{"compound": "As1 Mg1 Sb1 Zn2", "space_group": "C2/m", "method": "SevenNet-0 (machine-learned potential)", "remark": "doubtful: the cell and its end members may not have kept one structure", "excess enthalpy over a mechanical mixture of P-3m1 MgZn2As2 and P-3m1 MgZn2Sb2 [meV per atom]": 16.50}